Computed values

Q: What does DFT-r2SCAN give for the (10-12) face of Hf2BeAs2 [P63/mmc]?
A: The WF is 3.92 eV.

Task: estimate the DFT-r2SCAN result for the (01-18) face of Nb8InSb [R-3m].
Answer: WF 3.41 eV

Task: estimate the DFT-r2SCAN result for the (011) face of Rh2InP [Pmmn].
Answer: WF 4.43 eV

Task: estimate the DFT-r2SCAN result for the (01-15) face of MnNi4Al2Si [R-3m].
Answer: WF 4.37 eV

Task: estimate the DFT-PBEsol result for the (11-21) surface of LaPd2Cd3 [P6/mmm].
Answer: WF 3.70 eV

Task: estimate the DFT (LDA) result for the (103) face of BaPt2B2 [I4/mmm].
Answer: WF 3.89 eV

Task: estimate the DFT-r2SCAN result for the (30-31) face of Cu3Al [P63/mmc].
Answer: WF 4.77 eV

Q: What does DFT-r2SCAN give for the (211) surface of NiAl2 [Fm-3m] (no spin)?
A: The WF is 4.20 eV.

Q: What does DFT-r2SCAN give for the (0001) face of DyTaN2 [P63/mmc]?
A: The WF is 3.50 eV.

Q: What does r²SCAN+rVV10 give for the (11-24) face of InTe [P63/mmc]?
A: The WF is 4.41 eV.

Task: estimate the DFT-r2SCAN result for the (102) face of La2ZnO2 [I4/mmm].
Answer: WF 2.34 eV

Q: What does DFT-r2SCAN give for the (21-30) face of Hf5Ge3B [P63/mcm]?
A: The WF is 4.38 eV.

Q: What does DFT-r2SCAN give for the (0001) face of La4NiOs7 [R-3m] (non-spin-polarized)?
A: The WF is 2.25 eV.

Task: estimate the DFT-r2SCAN result for the (013) face of Au3Hg [Pmma].
Answer: WF 4.90 eV

Q: What does DFT-PBEsol give for the (01-12) face of Ir2Cu3 [R-3m]?
A: The WF is 5.13 eV.

Q: What does r²SCAN+U give for the (110) surface of ErZrRu2 [Fm-3m]?
A: The WF is 3.91 eV.